Within HSE06-D3(BJ)//r2SCAN+rVV10, the etch step (*O)2Si(CH3)2 + H2O(g) → (*O)Si(CH3)2(OH) + *OH (H2O breaking the Si-O back bond) on amorphous SiO2 with 4.1 Si-CH3 per nm² (at the Si that starts bonded to O at 1.64, O at 1.65, C at 1.84 and C at 1.85 Å, whose 1.64 Å bond breaks, 1.45 nm² cell) (remark: one patch of a glass that a learned potential made; one site of one small amorphous model) is found to have a calculated gap of the thin slab with its surface states (before the step) of 6.96 eV, a highest occupied level of the slab (before the step, relative to vacuum) of -7.94 eV, a lowest unoccupied level of the slab (before the step, relative to vacuum) of -0.98 eV and a calculated gap of the thin slab with its surface states (at the transition state) of 6.21 eV.